Computed values

According to DFT-PBE, NbCrN$_{2}$ [No. 123] (+1.6% [001] uniaxial strain, lateral dimensions fixed) has a magnetic moment of 0.57 μB per atom.

At the MACE-MPA-0 (machine-learned potential) level, InBAsSb [No. 25] (at 3 GPa) (remark: doubtful: it relaxed to a cell whose proportions differ from the given one's by over 8%) shows a volume of 21.7 Å³ per atom.